Relaxed structures from a DFT study of interstitial H in amorphous InGaZnO4 (cooled at 270 K/ps)

They can include metastable forms and reference structures, such as a clean host or a free molecule. Learned potentials proposed many of the starting structures, and made any amorphous part.

A periodic cell (24 Ga, 1 H, 24 In, 96 O and 24 Zn atoms, charge +1), relaxed in r2SCAN:
169
Lattice="12.8664 0 0 0 12.8664 0 0 0 12.8664" pbc="T T T"
In 0.894 0.591 0.007
Zn 2.486 5.523 0.098
O 3.99 6.638 0.075
O 0.785 6.558 0.29
O 6.723 6.85 0.374
O 9.698 6.674 0.574
Zn 9.608 10.701 0.632
O 11.712 4.385 0.81
Ga 3.264 9.128 1.008
Zn 8.872 3.008 1.06
Zn 8.095 8.053 1.084
Zn 3.674 12.633 1.139
Zn 10.575 0.556 1.183
O 4.994 1.168 1.178
H 0.595 6.787 1.218
O 8.128 11.729 1.241
O 3.955 10.815 1.323
O 5.183 4.053 1.435
O 12.383 1.467 1.507
In 3.503 2.712 1.467
Ga 0.19 3.271 1.452
O 1.927 4.192 1.457
In 0.139 10.12 1.543
O 2.195 1.028 1.727
O 7.777 1.572 1.743
Ga 10.588 5.577 1.749
Zn 5.105 6.401 1.829
O 1.672 8.748 1.942
O 10.948 9.966 2.075
O 4.413 8.344 2.232
Zn 6.113 2.269 2.3
O 9.228 4.446 2.368
O 11.411 6.803 2.828
Zn 7.885 12.674 2.914
O 10.154 0.123 3.018
O 8.269 8.455 2.961
In 4.976 10.304 3.114
O 0.347 11.613 3.112
O 3.663 5.848 3.186
In 0.725 0.909 3.255
Ga 2.113 4.676 3.329
O 6.571 6.223 3.336
O 0.478 3.324 3.41
Zn 11.241 11.485 3.395
Ga 7.797 4.811 3.47
In 10.269 8.558 3.523
O 6.071 11.96 3.567
O 3.388 3.237 3.723
O 6.544 3.422 3.739
O 1.156 6.21 3.726
In 2.699 7.772 3.679
Zn 4.931 4.638 4.06
Ga 6.987 7.864 4.181
O 3.185 10.084 4.312
Ga 12.337 6.662 4.496
Zn 1.764 11.272 4.52
O 8.026 0.682 4.708
O 5.727 9.078 4.657
O 2.164 0.432 4.802
O 10.704 10.279 4.821
In 10.066 1.168 4.86
O 12.239 1.158 4.882
O 0.091 8.404 5.037
Zn 3.559 1.817 5.094
Ga 12.435 3.262 5.1
O 10.542 3.167 5.172
O 8.251 4.855 5.223
O 10.522 7.304 5.196
Zn 7.093 2.352 5.255
O 12.378 5.123 5.633
In 6.355 12.245 5.613
O 5.448 1.317 5.7
O 3.069 7.701 5.736
O 5.471 4.941 5.938
O 7.608 7.5 5.916
Ga 12.09 9.828 6.052
O 7.755 10.802 6.069
O 0.526 11.28 6.144
In 4.161 9.443 6.168
Zn 9.547 11.234 6.183
In 0.772 0.6 6.435
O 0.896 2.741 6.387
Ga 9.432 4.003 6.466
Ga 7.074 5.785 6.475
Zn 1.381 7.855 6.524
Ga 9.592 7.213 6.731
O 9.86 0.312 6.849
O 3.554 2.599 6.948
O 8.176 2.678 6.883
O 4.759 11.455 6.863
Ga 4.507 4.259 7.305
O 8.766 5.629 7.433
In 7.37 9.331 7.406
O 10.964 10.703 7.403
Ga 12.305 5.306 7.464
O 0.182 9.147 7.585
O 5.452 8.795 7.748
In 5.287 1.476 7.797
O 10.775 3.977 7.846
O 2.793 9.898 7.848
Ga 8.592 1.209 7.925
Ga 1.938 3.233 7.872
O 0.771 6.606 7.888
O 9.209 8.571 7.86
O 7.028 0.228 8.046
O 2.952 4.804 8.038
O 11.047 6.637 7.992
Ga 1.119 10.73 7.987
O 1.934 12.486 8.087
O 12.4 1.125 8.245
O 6.209 6.047 8.25
Zn 11.167 12.481 8.173
Ga 3.771 11.642 8.463
O 5.599 3.403 8.561
O 0.342 4.126 8.673
Ga 11.84 2.813 8.815
Ga 5.358 7.503 8.995
Zn 9.866 10.098 9.038
In 12.287 7.925 9.09
O 4.434 0.369 9.246
Ga 6.586 4.675 9.443
In 9.722 5.656 9.403
In 2.017 5.957 9.43
O 7.863 10.254 9.402
O 2.081 2.291 9.54
Zn 1.113 0.597 9.565
O 9.176 1.382 9.65
O 3.656 7.231 9.575
Zn 7 11.958 9.673
O 8.288 4.217 9.776
In 2.777 9.072 9.866
O 0.975 10.549 9.919
O 10.682 11.803 9.913
O 3.816 10.82 10.159
O 11.079 9.118 10.259
O 1.095 7.694 10.386
O 11.348 2.883 10.577
O 5.996 8.102 10.637
O 8.774 7.019 10.745
O 11.427 6.087 10.755
Zn 7.799 8.869 10.824
Zn 8.401 2.678 10.942
O 12.818 0.269 11.026
In 10.709 0.755 11.025
O 5.689 5.221 10.976
Ga 2.224 3.071 11.185
O 1.7 4.879 11.191
In 12.164 10.907 11.236
In 4.757 0.789 11.268
O 6.344 12.225 11.431
O 6.54 1.986 11.495
In 12.354 4.424 11.601
Zn 2.458 11.194 11.561
Ga 5.449 6.87 11.872
In 10.508 7.849 11.87
O 3.812 2.819 12.04
O 2.938 0.134 12.071
Ga 0.972 8.118 12.181
O 2.565 9.104 12.151
Zn 8.239 5.862 12.262
O 0.8 2.742 12.394
In 5.852 3.712 12.407
O 8.005 4.012 12.527
O 8.871 9.17 12.507
O 9.472 1.505 12.583
O 12.294 9.007 12.598
O 10.915 11.973 12.716
In 7.463 0.375 12.861
O 0.884 11.325 12.862

A periodic cell (24 Ga, 1 H, 24 In, 96 O and 24 Zn atoms, charge +1), relaxed in HSE06:
169
Lattice="12.8664 0 0 0 12.8664 0 0 0 12.8664" pbc="T T T"
In 0.898 0.596 0.004
O 0.878 11.335 0
Zn 2.48 5.52 0.087
O 4.013 6.595 0.068
O 0.817 6.595 0.302
O 6.735 6.857 0.369
O 9.717 6.667 0.565
Zn 9.615 10.693 0.628
O 11.729 4.392 0.809
Ga 3.232 9.164 1.028
Zn 8.855 3.014 1.051
Zn 8.116 8.041 1.091
Zn 3.666 12.643 1.142
Zn 10.575 0.543 1.181
O 4.971 1.18 1.202
H 0.65 6.836 1.225
O 8.153 11.749 1.227
O 5.187 4.026 1.42
O 3.95 10.826 1.353
O 12.388 1.469 1.498
In 3.497 2.71 1.462
Ga 0.196 3.268 1.451
O 1.931 4.186 1.456
In 0.129 10.133 1.535
O 2.177 1.041 1.722
O 7.768 1.572 1.728
Ga 10.595 5.574 1.748
Zn 5.098 6.413 1.827
O 1.654 8.778 1.967
O 10.959 9.953 2.088
O 4.374 8.348 2.233
Zn 6.117 2.3 2.282
O 9.224 4.454 2.362
O 11.396 6.792 2.847
Zn 7.876 12.672 2.909
O 10.17 0.128 3.028
O 8.288 8.443 2.972
In 4.959 10.298 3.131
O 0.346 11.621 3.104
In 0.714 0.908 3.249
O 3.666 5.845 3.186
Ga 2.118 4.675 3.322
O 6.58 6.225 3.333
O 0.477 3.324 3.407
Zn 11.244 11.477 3.399
Ga 7.804 4.815 3.48
In 10.277 8.552 3.537
O 6.081 11.928 3.579
O 3.388 3.241 3.721
O 6.555 3.429 3.747
O 1.163 6.209 3.732
In 2.705 7.76 3.674
Zn 4.935 4.639 4.067
Ga 6.996 7.861 4.183
O 3.196 10.108 4.335
Ga 12.337 6.657 4.498
Zn 1.759 11.281 4.519
O 5.723 9.064 4.644
O 8.032 0.673 4.705
O 2.147 0.442 4.798
O 10.702 10.274 4.825
In 10.064 1.173 4.856
O 12.239 1.159 4.877
Zn 3.548 1.824 5.101
Ga 12.439 3.258 5.097
O 0.072 8.396 5.057
O 10.547 3.158 5.173
O 8.261 4.865 5.228
O 10.519 7.308 5.206
Zn 7.087 2.332 5.252
O 12.379 5.12 5.633
In 6.342 12.235 5.609
O 5.447 1.298 5.722
O 3.06 7.723 5.72
O 5.47 4.948 5.948
O 7.606 7.496 5.916
Ga 12.082 9.83 6.063
O 7.737 10.818 6.116
In 4.168 9.44 6.169
Zn 9.538 11.232 6.173
O 0.516 11.282 6.151
In 0.761 0.598 6.427
O 0.898 2.73 6.386
Ga 9.433 3.999 6.464
Ga 7.076 5.786 6.477
Zn 1.374 7.856 6.52
Ga 9.584 7.208 6.732
O 9.849 0.311 6.837
O 8.184 2.673 6.873
O 4.763 11.443 6.871
O 3.561 2.608 6.95
Ga 4.51 4.26 7.311
O 8.768 5.628 7.436
In 7.372 9.331 7.423
O 10.95 10.699 7.403
Ga 12.3 5.306 7.462
O 0.177 9.156 7.595
O 5.463 8.78 7.738
In 5.29 1.477 7.808
O 10.777 3.976 7.837
O 2.79 9.895 7.846
Ga 8.592 1.212 7.922
Ga 1.938 3.236 7.868
O 0.768 6.606 7.892
O 9.197 8.562 7.859
O 11.048 6.634 8.005
Ga 1.124 10.73 7.986
O 7.026 0.252 8.085
O 2.959 4.797 8.056
O 1.926 12.482 8.079
O 12.391 1.122 8.232
Zn 11.143 12.483 8.172
O 6.207 6.044 8.253
O 5.614 3.403 8.549
Ga 3.763 11.647 8.457
O 0.339 4.123 8.652
Ga 11.841 2.814 8.802
Ga 5.351 7.497 8.99
Zn 9.876 10.086 9.041
In 12.293 7.925 9.082
O 4.42 0.377 9.243
Ga 6.594 4.674 9.438
In 9.721 5.664 9.403
In 2.017 5.963 9.425
O 7.871 10.244 9.412
O 2.066 2.299 9.535
Zn 1.097 0.609 9.551
O 9.204 1.389 9.636
O 3.643 7.245 9.554
Zn 7.011 11.947 9.685
O 8.294 4.228 9.78
In 2.775 9.078 9.859
O 0.977 10.556 9.925
O 10.694 11.804 9.921
O 3.807 10.817 10.145
O 11.091 9.103 10.258
O 1.096 7.704 10.377
O 11.373 2.871 10.567
O 5.993 8.082 10.632
O 8.786 7.014 10.747
O 11.417 6.065 10.767
Zn 7.796 8.854 10.833
Zn 8.396 2.672 10.931
O 12.821 0.274 11.033
In 10.717 0.754 11.023
O 5.703 5.211 10.973
Ga 2.219 3.076 11.177
O 1.685 4.88 11.175
In 12.167 10.914 11.236
In 4.756 0.782 11.262
O 6.346 12.241 11.44
O 6.528 1.982 11.498
Zn 2.448 11.198 11.548
In 12.345 4.407 11.599
Ga 5.462 6.855 11.874
In 10.511 7.841 11.861
O 3.804 2.817 12.029
O 2.948 0.129 12.073
Ga 0.969 8.135 12.166
O 2.564 9.108 12.161
Zn 8.246 5.856 12.269
O 0.805 2.746 12.392
In 5.84 3.704 12.393
O 7.989 4.006 12.518
O 8.886 9.157 12.509
O 9.472 1.493 12.569
O 12.293 9.015 12.587
O 10.922 11.965 12.712
In 7.473 0.379 12.856

A periodic cell (24 Ga, 24 In, 96 O and 24 Zn atoms), relaxed in r2SCAN:
168
Lattice="12.8664 0 0 0 12.8664 0 0 0 12.8664" pbc="T T T"
In 1 0.569 0.013
O 0.574 6.318 0.026
Zn 2.38 5.636 0.128
O 3.918 6.808 0.139
O 6.699 6.843 0.408
O 9.709 6.678 0.593
Zn 9.657 10.7 0.627
O 11.662 4.293 0.852
Ga 3.322 8.847 0.927
Zn 8.938 3.026 1.06
Zn 8.103 8.048 1.104
O 3.907 10.695 1.139
Zn 10.645 0.561 1.172
O 5.035 1.185 1.227
O 8.171 11.737 1.231
Zn 3.784 12.594 1.225
In 3.517 2.713 1.45
Ga 0.227 3.263 1.432
O 5.195 4.083 1.416
O 12.45 1.441 1.494
O 1.966 4.212 1.481
In 0.221 10.043 1.523
O 7.812 1.598 1.733
O 2.273 0.989 1.777
Ga 10.626 5.571 1.751
Zn 5.147 6.356 1.873
O 1.736 8.639 1.928
O 11.004 9.947 2.068
Zn 6.153 2.302 2.312
O 4.486 8.317 2.28
O 9.235 4.461 2.377
O 11.344 6.772 2.916
Zn 7.911 12.687 2.884
O 10.183 0.136 3.002
O 8.277 8.472 2.978
In 4.938 10.276 3.036
O 0.385 11.595 3.076
O 3.682 5.844 3.203
In 0.755 0.907 3.257
Zn 11.288 11.493 3.342
O 0.496 3.311 3.41
Ga 2.13 4.66 3.35
O 6.593 6.241 3.377
Ga 7.831 4.835 3.496
In 10.281 8.579 3.528
O 6.021 11.958 3.473
O 3.424 3.234 3.74
In 2.678 7.754 3.687
O 6.578 3.442 3.761
O 1.197 6.159 3.88
Zn 4.942 4.634 4.094
Ga 6.983 7.903 4.199
O 3.2 10.122 4.289
Ga 12.351 6.678 4.507
Zn 1.761 11.281 4.515
O 8.022 0.659 4.678
O 5.76 9.163 4.663
O 2.175 0.436 4.821
O 10.684 10.347 4.799
In 10.075 1.156 4.852
O 12.247 1.158 4.871
O 0.139 8.454 4.91
Zn 3.565 1.818 5.113
Ga 12.431 3.276 5.09
O 10.538 3.148 5.194
O 8.301 4.921 5.24
Zn 7.11 2.335 5.259
O 10.593 7.484 5.298
In 6.308 12.214 5.521
O 12.271 5.129 5.632
O 5.474 1.301 5.717
O 3.099 7.741 5.73
O 7.599 7.536 5.937
O 5.508 4.927 5.961
Ga 12.066 9.824 5.982
O 7.745 10.87 6.121
O 0.495 11.312 6.102
In 4.165 9.491 6.161
Zn 9.552 11.267 6.201
O 0.925 2.766 6.348
In 0.765 0.634 6.44
Ga 9.445 4.028 6.479
Ga 7.078 5.817 6.504
Zn 1.383 7.848 6.462
O 9.868 0.338 6.848
Ga 9.583 7.255 6.767
O 8.181 2.701 6.873
O 4.772 11.491 6.883
O 3.579 2.583 6.964
Ga 4.517 4.25 7.315
In 7.358 9.373 7.43
O 10.976 10.727 7.412
Ga 12.281 5.328 7.466
O 8.748 5.666 7.462
O 0.173 9.127 7.457
In 5.315 1.465 7.821
O 0.752 6.621 7.817
O 5.443 8.842 7.756
O 2.779 9.954 7.827
Ga 1.935 3.249 7.862
O 10.754 4.013 7.893
O 9.189 8.615 7.895
Ga 1.073 10.746 7.9
Ga 8.65 1.272 7.954
O 2.945 4.83 7.967
O 11.028 6.668 8.004
O 1.919 12.504 8.066
O 7.093 0.33 8.209
Zn 11.182 12.517 8.187
O 12.398 1.186 8.271
O 6.162 6.096 8.276
Ga 3.732 11.635 8.491
O 5.588 3.416 8.598
O 0.352 4.146 8.639
Ga 11.819 2.87 8.907
Ga 5.298 7.567 9.016
In 12.247 8.023 9.031
Zn 9.85 10.168 9.063
O 4.465 0.334 9.263
In 9.705 5.683 9.428
In 2.002 5.984 9.366
O 7.841 10.274 9.439
O 2.12 2.291 9.518
Ga 6.535 4.731 9.473
O 3.586 7.319 9.536
Zn 1.127 0.615 9.551
O 9.428 1.608 9.58
Zn 6.972 11.962 9.72
O 8.236 4.273 9.802
O 0.809 10.471 9.755
In 2.604 9.127 9.872
O 10.678 11.874 9.936
O 3.727 10.814 10.207
O 1.01 7.681 10.309
O 11.033 9.158 10.264
O 11.508 3.005 10.702
O 11.358 6.14 10.739
O 5.957 8.12 10.672
O 8.725 7.043 10.771
Zn 7.782 8.87 10.841
Zn 8.462 2.721 10.933
O 0.016 0.268 11.041
In 10.815 0.832 11.046
O 5.629 5.242 11.025
O 1.872 4.864 11.111
Ga 2.288 3.072 11.167
In 12.208 10.92 11.235
In 4.786 0.798 11.279
O 6.618 1.975 11.477
O 6.341 12.214 11.491
In 12.487 4.662 11.704
Ga 5.416 6.892 11.914
In 10.501 7.866 11.87
Zn 2.752 11.065 11.927
O 3.89 2.763 12.013
O 2.459 8.996 12.133
O 3.035 0.101 12.158
Ga 0.863 7.936 12.16
Zn 8.243 5.876 12.285
O 0.937 2.731 12.444
In 5.896 3.689 12.404
O 8.031 4.023 12.539
O 8.86 9.177 12.535
O 9.513 1.516 12.573
O 12.292 9.005 12.582
O 10.959 11.975 12.723
In 7.521 0.393 12.854
O 0.935 11.3 12.861

A periodic cell (24 Ga, 1 H, 24 In, 96 O and 24 Zn atoms, charge +1), relaxed in r2SCAN:
169
Lattice="12.8664 0 0 0 12.8664 0 0 0 12.8664" pbc="T T T"
In 0.949 0.609 0.022
O 0.903 11.344 0.004
Zn 2.344 5.642 0.133
O 0.535 6.375 0.088
O 3.952 6.64 0.104
O 6.711 6.854 0.355
O 9.698 6.671 0.55
Zn 9.617 10.704 0.637
O 11.645 4.276 0.798
Ga 3.23 9.082 1.007
Zn 8.88 2.994 1.053
Zn 8.076 8.049 1.073
Zn 10.62 0.549 1.208
O 5.001 1.179 1.176
Zn 3.701 12.626 1.163
O 3.922 10.787 1.301
O 8.134 11.719 1.256
In 3.5 2.739 1.447
Ga 0.209 3.264 1.429
O 5.19 4.069 1.431
O 12.415 1.456 1.519
O 1.926 4.226 1.488
In 0.159 10.124 1.522
Ga 10.532 5.482 1.647
O 7.782 1.574 1.746
O 2.234 1.033 1.759
Zn 5.073 6.352 1.824
O 1.651 8.721 1.979
H 12.401 6.806 2.119
O 10.969 9.948 2.12
O 4.403 8.333 2.244
Zn 6.11 2.256 2.309
O 9.213 4.436 2.394
O 11.604 6.691 2.682
Zn 7.896 12.684 2.917
O 10.156 0.119 3.037
O 8.258 8.463 2.95
In 4.962 10.303 3.091
O 0.364 11.618 3.11
O 3.649 5.846 3.217
In 0.749 0.926 3.269
O 6.558 6.225 3.317
O 0.468 3.337 3.416
Ga 2.091 4.68 3.354
Zn 11.287 11.513 3.419
Ga 7.771 4.811 3.481
O 6.052 11.973 3.534
In 10.211 8.69 3.595
O 3.381 3.239 3.739
O 6.528 3.416 3.744
In 2.718 7.772 3.689
O 1.158 6.226 3.825
Zn 4.907 4.615 4.075
Ga 6.955 7.864 4.154
O 3.198 10.116 4.318
Zn 1.776 11.297 4.528
Ga 12.347 6.66 4.579
O 8.018 0.701 4.707
O 5.732 9.103 4.655
O 2.167 0.443 4.823
In 10.059 1.174 4.872
O 12.238 1.158 4.889
O 10.682 10.345 4.881
O 10.443 7.15 4.973
Zn 3.556 1.826 5.116
Ga 12.433 3.248 5.107
O 12.839 8.415 5.1
O 10.54 3.165 5.211
O 8.232 4.842 5.229
Zn 7.095 2.371 5.276
O 12.336 5.107 5.645
In 6.327 12.258 5.575
O 5.46 1.327 5.732
O 3.047 7.757 5.75
O 5.467 4.948 5.941
O 7.61 7.498 5.876
Ga 12.074 9.908 6.117
O 7.749 10.865 6.076
O 0.544 11.302 6.149
In 4.157 9.486 6.179
Zn 9.534 11.306 6.27
O 0.918 2.75 6.367
In 0.768 0.62 6.459
Ga 9.431 4.019 6.485
Ga 7.064 5.794 6.476
Zn 1.364 7.915 6.538
Ga 9.614 7.214 6.624
O 9.856 0.374 6.878
O 8.157 2.719 6.91
O 4.767 11.485 6.888
O 3.561 2.582 6.97
Ga 4.499 4.246 7.295
In 7.395 9.322 7.342
O 8.767 5.677 7.407
Ga 12.308 5.319 7.469
O 11.009 10.835 7.456
O 9.331 8.717 7.599
O 0.174 9.189 7.613
O 5.479 8.821 7.729
In 5.3 1.472 7.833
Ga 1.933 3.244 7.873
O 10.752 4.03 7.907
O 0.76 6.631 7.861
O 11.042 6.69 7.883
O 2.795 9.928 7.875
Ga 8.615 1.28 7.971
O 2.938 4.831 7.97
Ga 1.119 10.765 8.019
O 1.93 12.515 8.102
O 7.074 0.292 8.171
O 12.406 1.214 8.294
O 6.217 6.091 8.25
Zn 11.157 12.599 8.254
Ga 3.77 11.639 8.499
O 5.591 3.424 8.57
O 0.355 4.153 8.654
Ga 11.823 2.888 8.92
Ga 5.355 7.549 8.994
Zn 9.879 10.155 9.019
In 12.254 7.925 9.085
O 4.447 0.356 9.276
Ga 6.561 4.713 9.443
In 9.732 5.676 9.36
In 2.032 5.982 9.386
O 7.884 10.21 9.367
O 2.111 2.308 9.535
Zn 1.122 0.637 9.581
O 9.375 1.591 9.61
O 3.658 7.262 9.562
Zn 7.007 11.91 9.689
O 8.265 4.283 9.789
In 2.728 9.079 9.907
O 0.965 10.6 9.937
O 10.641 11.887 9.978
O 11.057 9.169 10.233
O 3.812 10.803 10.198
O 1.078 7.716 10.34
O 11.423 6.199 10.641
O 11.458 3.045 10.701
O 8.77 7.053 10.709
O 5.976 8.116 10.654
Zn 7.782 8.872 10.831
Zn 8.428 2.732 10.937
O 5.682 5.232 10.994
O 12.837 0.304 11.054
In 10.783 0.861 11.069
O 1.808 4.876 11.127
Ga 2.271 3.083 11.183
In 12.158 10.935 11.247
In 4.788 0.784 11.295
O 6.372 12.208 11.448
O 6.6 1.98 11.499
Zn 2.472 11.179 11.611
In 12.48 4.68 11.675
In 10.5 7.886 11.844
Ga 5.4 6.878 11.881
O 3.869 2.787 12.023
O 2.972 0.123 12.096
Zn 8.208 5.885 12.2
Ga 0.887 7.982 12.189
O 2.479 9.034 12.178
O 0.901 2.753 12.443
In 5.872 3.704 12.406
O 8.03 4.032 12.534
O 8.863 9.177 12.516
O 9.498 1.494 12.61
O 12.275 9.022 12.588
O 10.957 11.947 12.784
In 7.502 0.369 12.861

A periodic cell (24 Ga, 1 H, 24 In, 96 O and 24 Zn atoms, charge +1), relaxed in HSE06:
169
Lattice="12.8664 0 0 0 12.8664 0 0 0 12.8664" pbc="T T T"
In 0.954 0.611 0.024
O 0.905 11.349 0.009
Zn 2.346 5.631 0.118
O 0.551 6.381 0.068
O 3.979 6.581 0.09
O 6.725 6.858 0.347
O 9.718 6.66 0.541
Zn 9.618 10.69 0.638
O 11.665 4.284 0.792
Zn 8.869 2.994 1.038
Ga 3.19 9.132 1.03
Zn 8.096 8.034 1.08
Zn 10.626 0.527 1.206
O 4.979 1.192 1.192
O 8.154 11.738 1.243
Zn 3.693 12.637 1.161
O 3.926 10.802 1.33
In 3.494 2.733 1.439
Ga 0.217 3.257 1.423
O 5.194 4.038 1.417
O 12.42 1.456 1.513
O 1.932 4.216 1.487
In 0.136 10.139 1.513
Ga 10.54 5.473 1.644
O 7.773 1.573 1.728
O 2.218 1.043 1.759
Zn 5.061 6.366 1.822
O 1.629 8.763 2.007
H 12.401 6.792 2.136
O 10.976 9.93 2.146
O 4.355 8.337 2.24
Zn 6.116 2.29 2.286
O 9.208 4.441 2.382
O 11.607 6.668 2.691
Zn 7.888 12.685 2.911
O 10.171 0.124 3.049
O 8.272 8.454 2.961
In 4.947 10.298 3.108
O 0.359 11.627 3.105
O 3.648 5.844 3.217
In 0.738 0.926 3.265
Ga 2.095 4.676 3.346
O 6.568 6.226 3.31
O 0.47 3.335 3.414
Zn 11.287 11.507 3.431
Ga 7.777 4.812 3.486
O 6.065 11.941 3.548
In 10.207 8.696 3.619
O 3.381 3.244 3.74
In 2.714 7.76 3.68
O 6.539 3.422 3.751
O 1.161 6.225 3.821
Zn 4.909 4.615 4.079
Ga 6.96 7.858 4.155
O 3.213 10.151 4.344
Zn 1.766 11.305 4.528
Ga 12.348 6.657 4.58
O 5.725 9.086 4.64
O 8.025 0.696 4.704
O 2.147 0.453 4.822
In 10.058 1.182 4.87
O 12.238 1.16 4.888
O 10.677 10.343 4.894
O 10.443 7.158 4.978
Zn 3.543 1.832 5.123
Ga 12.441 3.245 5.105
O 12.821 8.407 5.126
O 10.548 3.161 5.213
O 8.246 4.857 5.229
Zn 7.09 2.352 5.273
O 12.342 5.107 5.645
In 6.313 12.248 5.572
O 3.031 7.783 5.728
O 5.46 1.307 5.756
O 5.469 4.955 5.948
O 7.608 7.497 5.875
Ga 12.065 9.911 6.136
O 7.729 10.884 6.124
In 4.161 9.483 6.179
O 0.532 11.303 6.159
Zn 9.524 11.311 6.267
O 0.921 2.737 6.368
In 0.758 0.616 6.454
Ga 9.435 4.021 6.481
Ga 7.069 5.797 6.474
Zn 1.356 7.921 6.541
Ga 9.611 7.213 6.625
O 9.846 0.377 6.87
O 8.167 2.72 6.899
O 4.77 11.471 6.896
O 3.57 2.593 6.972
Ga 4.505 4.249 7.299
O 8.772 5.68 7.406
In 7.396 9.324 7.357
Ga 12.306 5.326 7.466
O 10.992 10.836 7.465
O 9.319 8.711 7.596
O 0.165 9.199 7.631
O 5.489 8.803 7.715
In 5.303 1.474 7.845
Ga 1.936 3.247 7.867
O 10.755 4.038 7.902
O 0.759 6.633 7.868
O 11.043 6.693 7.892
O 2.79 9.924 7.877
Ga 8.616 1.29 7.968
O 2.947 4.825 7.985
Ga 1.122 10.763 8.027
O 1.918 12.511 8.098
O 7.076 0.324 8.213
O 6.218 6.087 8.249
O 12.395 1.212 8.287
Zn 11.131 12.603 8.26
Ga 3.763 11.641 8.493
O 5.606 3.424 8.557
O 0.355 4.153 8.628
Ga 11.829 2.896 8.906
Ga 5.35 7.541 8.986
Zn 9.885 10.144 9.026
In 12.259 7.922 9.089
O 4.436 0.36 9.273
Ga 6.572 4.712 9.435
In 9.735 5.683 9.355
In 2.034 5.988 9.38
O 7.889 10.203 9.377
O 2.097 2.312 9.528
O 3.647 7.274 9.539
Zn 1.103 0.648 9.57
O 9.392 1.599 9.6
Zn 7.02 11.906 9.7
O 8.275 4.293 9.784
In 2.73 9.08 9.908
O 0.967 10.614 9.951
O 10.649 11.9 9.998
O 11.069 9.161 10.235
O 3.803 10.799 10.185
O 1.085 7.728 10.332
O 11.422 6.193 10.643
O 5.974 8.095 10.646
O 11.489 3.046 10.691
O 8.785 7.046 10.708
Zn 7.779 8.856 10.837
Zn 8.415 2.73 10.922
O 5.703 5.221 10.988
O 12.836 0.313 11.065
In 10.796 0.883 11.059
O 1.789 4.869 11.103
Ga 2.266 3.08 11.174
In 4.786 0.78 11.289
In 12.155 10.943 11.251
O 6.59 1.976 11.503
O 6.371 12.224 11.455
Zn 2.449 11.193 11.58
In 12.481 4.687 11.672
In 10.502 7.881 11.837
Ga 5.417 6.862 11.88
O 3.865 2.785 12.006
O 2.978 0.121 12.094
Zn 8.216 5.877 12.205
Ga 0.884 7.991 12.179
O 2.48 9.025 12.191
O 0.914 2.748 12.445
In 5.86 3.697 12.392
O 8.018 4.022 12.521
O 8.875 9.161 12.518
O 9.509 1.473 12.599
O 12.273 9.023 12.583
O 10.981 11.913 12.807
In 7.51 0.371 12.855
